First-principles data

RbK2P in Fm-3m, (110) surface, 8.4-Å-thick slab | HISS | ionization energy: 2.7 eV